Crystal & Case & Theory & Remark & Result \\
\hline
Si-O bond-breaking step in wet etching of low-k SiCOH (modeled by the Si(CH$_3$)(OH)$_2$-OSiH$_3$ cluster) by aqueous OH⁻ & 2 further explicit waters, etchant at 1 mol/L, associative path & ωB97M-V/SMD//B3LYP-D4 & this method missed its lab check & gas-phase electronic contribution to the activation free energy at 25 °C 25.3 kJ mol⁻¹; solvation part of ΔG$_{act}$ (continuum model, T = 25 °C) 26.8 kJ mol⁻¹; contribution of the zero-point energy change to the free energy of activation at 25 °C -1.6 kJ mol⁻¹; thermal enthalpy term in the activation free energy at 25 °C -3.4 kJ mol⁻¹; entropy term (-TΔS) of the free energy barrier at 25 °C 7.4 kJ mol⁻¹ \\
Y-O bond breaking by HCl(aq) in Y$_2$O$_3$ modeled as an Y(OH)F(H$_2$O)-OY(OH)$_2$(H$_2$O) cluster & 3 further explicit waters, etchant at 1 mol/L, its parts already together, a path on which the metal first binds the new group & ωB97M-V/SMD//B3LYP-D4 & this method missed its lab check; the metal has fewer neighbors than in many solids, so may react far more easily than its film; the metal may hold too few waters; ωB97M-V's barriers on metals are below measured ones; forms with a further bridge, which can be much lower, were left out & gas-phase electronic contribution to the activation free energy at 25 °C 39.0 kJ mol⁻¹; solvation part of ΔG$_{act}$ (continuum model, T = 25 °C) 8.2 kJ mol⁻¹; contribution of the zero-point energy change to the free energy of activation at 25 °C -1.2 kJ mol⁻¹; thermal enthalpy term in the activation free energy at 25 °C -4.5 kJ mol⁻¹; entropy term (-TΔS) of the free energy barrier at 25 °C 8.5 kJ mol⁻¹ \\
Si-O bond breaking by HF(aq) in SiO$_2$ modeled as a SiF$_3$-OSiH$_3$ cluster & 2 further explicit waters, etchant at 1 mol/L, associative path & ωB97M-V/SMD//B3LYP-D4 & this method missed its lab check & gas-phase electronic contribution to the activation free energy at 25 °C 45.2 kJ mol⁻¹; solvation part of ΔG$_{act}$ (continuum model, T = 25 °C) -72.5 kJ mol⁻¹; contribution of the zero-point energy change to the free energy of activation at 25 °C 12.9 kJ mol⁻¹; thermal enthalpy term in the activation free energy at 25 °C -5.0 kJ mol⁻¹; entropy term (-TΔS) of the free energy barrier at 25 °C 61.9 kJ mol⁻¹ \\
acid-hydrolytic rupture of the Si–N linkage of Si(NHSiH$_3$)$_2$(NH$_2$)-NHSiH$_3$ (a molecular model of silicon nitride) by H$_3$O⁺ in aqueous media & 3 further explicit waters, etchant at 1 mol/L, associative path & ωB97M-V/SMD//B3LYP-D4 & this method missed its lab check; ωB97M-V's Si-N barriers are far below those from measured etch rates & gas-phase electronic contribution to the activation free energy at 25 °C 59.4 kJ mol⁻¹; solvation part of ΔG$_{act}$ (continuum model, T = 25 °C) -50.0 kJ mol⁻¹; contribution of the zero-point energy change to the free energy of activation at 25 °C 10.6 kJ mol⁻¹; thermal enthalpy term in the activation free energy at 25 °C -8.5 kJ mol⁻¹; entropy term (-TΔS) of the free energy barrier at 25 °C 21.2 kJ mol⁻¹ \\
H$_3$O⁺-assisted hydrolysis of Si(OH)F$_2$–OSiH$_3$ (a cluster mimicking SiO$_2$) at the Si–O bond in water & 2 further explicit waters, etchant at 1 mol/L, associative path & ωB97M-V/SMD//B3LYP-D4 & this method missed its lab check; probably too high, as the hydronium must stay beside the bond & gas-phase electronic contribution to the activation free energy at 25 °C 33.2 kJ mol⁻¹; solvation part of ΔG$_{act}$ (continuum model, T = 25 °C) -16.4 kJ mol⁻¹; contribution of the zero-point energy change to the free energy of activation at 25 °C 4.4 kJ mol⁻¹; thermal enthalpy term in the activation free energy at 25 °C -4.7 kJ mol⁻¹; entropy term (-TΔS) of the free energy barrier at 25 °C 60.1 kJ mol⁻¹ \\
In–O bond rupture by aqueous H$_3$PO$_4$ attack on indium silicate modeled as the [In(OH)$_3$–OSi(OH)$_3$]⁻ cluster & 3 further explicit waters, etchant at 1 mol/L, a path on which the metal first binds the new group & ωB97M-V/SMD//B3LYP-D4 & this method missed its lab check; a structure keeps a stray imaginary mode; the metal has fewer neighbors than in many solids, so may react far more easily than its film; the metal may hold too few waters; ωB97M-V's barriers on metals are below measured ones; forms with a further bridge, which can be much lower, were left out & gas-phase electronic contribution to the activation free energy at 25 °C 17.5 kJ mol⁻¹; solvation part of ΔG$_{act}$ (continuum model, T = 25 °C) 23.9 kJ mol⁻¹; contribution of the zero-point energy change to the free energy of activation at 25 °C -3.8 kJ mol⁻¹ \\
the aqueous cleavage of the Si-O bond of Si(CF3)(OH)2-OSiH3 (a cluster model of a low-k film or a silane's monolayer) by H3PO4 & 3 further explicit waters, etchant at 1 mol/L, associative path & ωB97M-V/SMD//B3LYP-D4 & this method missed its lab check & gas-phase electronic contribution to the activation free energy at 25 °C -86.3 kJ mol⁻¹; solvation part of ΔG$_{act}$ (continuum model, T = 25 °C) 54.6 kJ mol⁻¹; contribution of the zero-point energy change to the free energy of activation at 25 °C 13.2 kJ mol⁻¹; thermal enthalpy term in the activation free energy at 25 °C -5.3 kJ mol⁻¹; entropy term (-TΔS) of the free energy barrier at 25 °C 71.1 kJ mol⁻¹ \\
aqueous cleavage of the Si-O bond of Si(OH)3-OH by water (helped by NH4⁺) & 3 further explicit waters, etchant at 1 mol/L, associative path & ωB97M-V/SMD//B3LYP-D4 & this method missed its lab check & gas-phase electronic contribution to the activation free energy at 25 °C 1.7 kJ mol⁻¹; solvation part of ΔG$_{act}$ (continuum model, T = 25 °C) 11.9 kJ mol⁻¹; contribution of the zero-point energy change to the free energy of activation at 25 °C 18.4 kJ mol⁻¹; thermal enthalpy term in the activation free energy at 25 °C -7.0 kJ mol⁻¹; entropy term (-TΔS) of the free energy barrier at 25 °C 66.1 kJ mol⁻¹ \\
the aqueous cleavage of the Si-O bond of Si(OSiH3)(CH3)2-OSiH3 (a cluster model of a low-k organosilicate) by H2F3⁻ & 3 further explicit waters, etchant at 1 mol/L, associative path & ωB97M-V/SMD//B3LYP-D4 & this method missed its lab check; a lower path may exist & gas-phase electronic contribution to the activation free energy at 25 °C -14.1 kJ mol⁻¹; solvation part of ΔG$_{act}$ (continuum model, T = 25 °C) 22.5 kJ mol⁻¹; contribution of the zero-point energy change to the free energy of activation at 25 °C 5.0 kJ mol⁻¹; thermal enthalpy term in the activation free energy at 25 °C 3.5 kJ mol⁻¹; entropy term (-TΔS) of the free energy barrier at 25 °C 50.8 kJ mol⁻¹ \\
neutral Si–N hydrolysis of SiF$_3$-NHSiH$_3$ (Si3N4 cluster model) in water & 6 further explicit waters, in pure water, associative path & ωB97M-V/SMD//B3LYP-D4 & this method missed its lab check; rough, as its top isn't a saddle; ωB97M-V's Si-N barriers are far below those from measured etch rates & gas-phase electronic contribution to the activation free energy at 25 °C -21.1 kJ mol⁻¹; solvation part of ΔG$_{act}$ (continuum model, T = 25 °C) -3.5 kJ mol⁻¹; contribution of the zero-point energy change to the free energy of activation at 25 °C 6.2 kJ mol⁻¹; thermal enthalpy term in the activation free energy at 25 °C 2.9 kJ mol⁻¹; entropy term (-TΔS) of the free energy barrier at 25 °C 41.2 kJ mol⁻¹ \\
the aqueous oxidation of the Si-Si bond of SiHF-Si on an edge of a ten-atom cage cut from silicon and capped with H, as on a (100) face (a cluster model of silicon) by H2SO5 & 3 further explicit waters, etchant at 1 mol/L, its parts already together, multistep oxidation & ωB97M-V/SMD//B3LYP-D4 & this method missed its lab check & gas-phase electronic contribution to the activation free energy at 25 °C 163.4 kJ mol⁻¹; solvation part of ΔG$_{act}$ (continuum model, T = 25 °C) -130.7 kJ mol⁻¹; contribution of the zero-point energy change to the free energy of activation at 25 °C 1.3 kJ mol⁻¹; thermal enthalpy term in the activation free energy at 25 °C 0.4 kJ mol⁻¹; entropy term (-TΔS) of the free energy barrier at 25 °C 56.9 kJ mol⁻¹ \\